{"compound": "orthorhombic iron indium gallium oxide Fe2In3GaO9", "space_group": "Cmcm, #63", "method": "r2SCAN+U", "maximum on-site magnetic moment [μ_B]": 3.87, "saturation magnetic polarisation Js [T]": 0.00, "FM stabilisation energy against the most favourable competing order [meV per magnetic atom]": -141}
{"compound": "tetragonal CuNiCoSnS4", "space_group": "P-42_1m, #113", "method": "r2SCAN+rVV10", "maximum on-site magnetic moment [μ_B]": 2.07, "saturation magnetic polarisation Js [T]": 0.00, "magnitude of the spin polarisation of the Fermi-level density of states [%]": 0.00, "FM stabilisation energy against the most favourable competing order [meV per magnetic atom]": -38}
{"compound": "monoclinic Ni3VO4(AsO4)", "space_group": "C2/m, #12", "method": "r2SCAN+U", "maximum on-site magnetic moment [μ_B]": 1.70, "saturation magnetic polarisation Js [T]": 0.00, "FM stabilisation energy against the most favourable competing order [meV per magnetic atom]": -3}
{"compound": "Cr2Si", "space_group": "Pmmn", "method": "r2SCAN+rVV10", "maximum on-site magnetic moment [μ_B]": 1.99, "saturation magnetic polarisation Js [T]": 0.00, "magnitude of the spin polarisation of the Fermi-level density of states [%]": 0.00}
{"compound": "tetragonal V2GaSn intermetallic", "space_group": "P4/mmm, #123", "method": "r2SCAN", "maximum on-site magnetic moment [μ_B]": 2.40, "saturation magnetic polarisation Js [T]": 0.00, "magnitude of the spin polarisation of the Fermi-level density of states [%]": 0.00, "FM stabilisation energy against the most favourable competing order [meV per magnetic atom]": -222}
{"compound": "triclinic iron vanadium oxide Fe10V9O30", "space_group": "P1, #1", "method": "r2SCAN+U", "maximum on-site magnetic moment [μ_B]": 3.90, "saturation magnetic polarisation Js [T]": 0.81, "FM stabilisation energy against the most favourable competing order [meV per magnetic atom]": -106}
{"compound": "orthorhombic Fe2SiO3Se", "space_group": "Ima2, #46", "method": "r2SCAN+rVV10", "maximum on-site magnetic moment [μ_B]": 3.41, "saturation magnetic polarisation Js [T]": 0.00, "magnitude of the spin polarisation of the Fermi-level density of states [%]": 0.00, "FM stabilisation energy against the most favourable competing order [meV per magnetic atom]": -88}
{"compound": "triclinic HgGeMoBr6", "space_group": "P-1, #2", "method": "r2SCAN+rVV10", "maximum on-site magnetic moment [μ_B]": 0.79, "saturation magnetic polarisation Js [T]": 0.00, "FM stabilisation energy against the most favourable competing order [meV per magnetic atom]": -81}
{"compound": "monoclinic barium titanium telluride BaTi2Te4", "space_group": "C2/m, #12", "method": "r2SCAN", "remark": "the magnetic order is undecided", "maximum on-site magnetic moment [μ_B]": 0.93, "saturation magnetic polarisation Js [T]": 0.10, "magnitude of the spin polarisation of the Fermi-level density of states [%]": 100, "FM stabilisation energy against the most favourable competing order [meV per magnetic atom]": 1}
{"compound": "triclinic NaLiCuOF2", "space_group": "P-1, #2", "method": "r2SCAN", "maximum on-site magnetic moment [μ_B]": 0.61, "saturation magnetic polarisation Js [T]": 0.00, "FM stabilisation energy against the most favourable competing order [meV per magnetic atom]": -50}
{"compound": "orthorhombic Fe5Co2Al7 intermetallic", "space_group": "Cmmm, #65", "method": "r2SCAN", "maximum on-site magnetic moment [μ_B]": 2.06, "saturation magnetic polarisation Js [T]": 0.00, "magnitude of the spin polarisation of the Fermi-level density of states [%]": 0.00}
{"compound": "BiMnF6", "space_group": "P21/m", "method": "r2SCAN+U+rVV10", "remark": "the magnetic order is undecided", "maximum on-site magnetic moment [μ_B]": 3.29, "saturation magnetic polarisation Js [T]": 0.45, "FM stabilisation energy against the most favourable competing order [meV per magnetic atom]": 0.0}